We ran DD-r²SCAN on a strontium dopant on a zirconium site in baddeleyite (zirconium oxide) (spin magnetic moments of 2 and 1 μB in charge states +2 and +1, respectively, metastable in charge state +1) (remark: the same atoms are lower as another defect; from an extrapolated curve; such values missed their lab check) and found that its E_rel (q = +2, from the q = +1 geometry) is 1.14 eV and its dimensionless Huang–Rhys coupling constant S for the defect relaxing in charge state +2 from its charge +1 geometry is 29. When a complex of a phosphorus dopant on a nitrogen site and beryllium at an interstitial site in hexagonal gallium mononitride (charge +1, spin 1/2, about Cs symmetry, nucleus: Ga with 3 N at 1.92 Å and 1 P at 2.24 Å, 4.3 Å from the atom with the most spin) is calculated with PBEsol on HSE06 geometries (remark: this charge is never the stable one), the C_Q(⁶⁹Ga) is 26.6 MHz and the net spin within the atom's Voronoi cell is 0.019 electrons. When a complex of a calcium dopant on an indium site and a missing indium atom in zinc-blende indium monophosphide (in the lowest-energy configuration along its migration path) is calculated with HSE06 (remark: the pair may not be bound; a rival form or path lies close; the same calculation in r2SCAN missed its lab check), the minimum principal component of the elastic dipole tensor, charge state -4, Fermi level at the valence band maximum (positive for expansion) is -3.9 eV, the second-largest principal value of the elastic dipole tensor P_ij at q = -4 with the Fermi level at the valence band edge (positive sign for expansion) is -2.0 eV and the largest principal value of the elastic dipole tensor in charge state -4 with the Fermi level at the VBM (positive for lattice expansion) is -1.3 eV. We ran PBEsol on HSE06 geometries on a complex of a missing gallium atom and hydrogen at an interstitial site in zinc-blende gallium monophosphide (charge 0, spin 1, about C3v symmetry, nucleus: H with 1 P at 1.41 Å, part of the defect, 2.86 Å from the atom with the most spin) and found that its isotropic hyperfine constant a of the ¹H nucleus is -0.21 MHz, its ¹H anisotropic hyperfine constant b (A∥ = a + 2b) is 0.58 MHz and its net spin within the atom's Voronoi cell is 0.033 electrons. When an O atom (bonded to 3 Ga; 3.51 Å from the defect) at interstitial H (charge -1; as a hydroxyl; nearest metals Ga at 2.6 Å, Ga at 2.6 Å, Ga at 2.8 Å, Ga at 3.4 Å and Zn at 3.4 Å) in amorphous In-Ga-Zn-O (In:Ga:Zn = 2:3:1) is calculated with r2SCAN (remark: not checked against measurements; a learned potential made the glass; it may ionize in a larger cell; metals trap two of the electrons, and in HSE06 such forms are almost never as stable as charge +1; without the cell's charged background, about 0.2 eV higher per unit of positive charge; with the core hole its sign may differ), the initial-state oxygen 1s core-electron binding energy minus its mean value in the film without defects is 0.02 eV and the initial-state chemical shift of the O 1s XPS binding energy from the same atom's defect-free value is 0.04 eV. We ran rev-vdW-DF2 on the reaction Mo(CH2CHCH2)Cp(CO)2* → Mo(cyclo[CCHCHCHCH])(CH2CHCH2)(CO)2* + H* on Mo(110) precovered with 4.6 O per nm² (periodic surface cell of 1.75 square nanometres) (remark: the barrier may be too high, as the path starts above the reactants' lowest state) and found that its C-H bond length in the transition state (breaking bond) is 1.49 Å, its abs(ν_imag) at the TS, rigid slab is 875 cm-1, its transition-state net Bader charge of the adsorbate is -3.14 e and its ΔZPE‡ (forward) is -0.19 eV. We ran PBEsol on r²SCAN geometries on amorphous Ru50Zr50 with one added Zn atom (relaxed from the largest voids, site-averaged) (remark: the same calculation in r2SCAN missed its lab check; a learned potential made the glass; single hops understate the barrier to diffusion) and found that its lowest single-hop migration barrier is 0.82 eV. We ran rev-vdW-DF2 on Cu₁ on 1.5% biaxially strained (tensile) graphene (remark: the same calculation in r2SCAN+rVV10 missed its lab check on metal adatoms) and found that its adatom binding energy relative to the free atom (negative = bound) is -0.453 eV.